Computed values

| crystal | symmetry | system | theory | computed minimum direct band gap [eV] | observed |
|---|---|---|---|---|---|
| 6H-CSi | P6₃mc | +3% biaxial strain in the (11-20) plane, other dimensions held | HSE06 hybrid DFT | 3.975 | unstrained CSi (3C, F-43m): smallest direct gap 6.0 eV (298 K) |